Simulation summary

Compound	Symmetry	System	Functional	Result
AgZnPO<sub>4</sub>	I-4	-0.8% biaxial strain in the (001) plane	DFT-PBEsol	lowest optical-branch frequency at the BZ center (negative for an imaginary mode) 71.67 1/cm; average ε<sub>∞</sub> 3.154; isotropically averaged refractive index n(λ → ∞) 1.776; optical anisotropy Δn (n<sub>e</sub> − n<sub>o</sub>) -0.005
Na<sub>6</sub>OTe<sub>2</sub>	Fm-3m	-	DFT-PBEsol	lowest optical-branch frequency at the BZ center (negative for an imaginary mode) 28.68 1/cm; optical anisotropy Δn (n<sub>e</sub> − n<sub>o</sub>) 0.000
TiRh<sub>7</sub>	Fm-3m	+1% biaxial strain in the (001) plane	DFT-PBEsol	lowest optical-branch frequency at the BZ center (negative for an imaginary mode) 117.8 1/cm
In7Pb2	P-31m	-	DFT-PBEsol	lowest optical-branch frequency at the BZ center (negative for an imaginary mode) 28.74 1/cm
K2NiF4-type Ba<sub>2</sub>ZrO<sub>4</sub>	-	at 3 GPa	DFT-r2SCAN	lowest optical-branch frequency at the BZ center (negative for an imaginary mode) 89.29 1/cm; average ε<sub>∞</sub> 4.177; isotropically averaged refractive index n(λ → ∞) 2.044; optical anisotropy Δn (n<sub>e</sub> − n<sub>o</sub>) 0.036
Ti3Mo2	I4/mmm	-	PET-OMAD-S (machine-learned potential)	lowest optical-branch frequency at the BZ center (negative for an imaginary mode) 51.83 1/cm
La<sub>2</sub>YFe<sub>3</sub>Si<sub>6</sub>	C2/m	+2.25% shear strain between [100] and [010]	PET-OMAD-S (machine-learned potential)	lowest optical-branch frequency at the BZ center (negative for an imaginary mode) 39.72 1/cm
WMoNiAl	F-43m	-	BEEF-vdW	lowest optical-branch frequency at the BZ center (negative for an imaginary mode) 158.1 1/cm
orthorhombic BaSi2	Pnma	-1.6% biaxial strain in the (010) plane	DFT-PBEsol	lowest optical-branch frequency at the BZ center (negative for an imaginary mode) 53.30 1/cm
Ti<sub>4</sub>C<sub>3</sub>N	Pm-3m	-	SevenNet-l3i5 (machine-learned potential)	lowest optical-branch frequency at the BZ center (negative for an imaginary mode) 213.3 1/cm
AgCdInSe<sub>3</sub>	Cm	-	PET-OMat-S (machine-learned potential)	lowest optical-branch frequency at the BZ center (negative for an imaginary mode) 29.43 1/cm
α-GeTe	R3m	+1% uniaxial strain along [1-100], other dimensions held	MACE-MPA-0 (machine-learned potential)	lowest optical-branch frequency at the BZ center (negative for an imaginary mode) 106.9 1/cm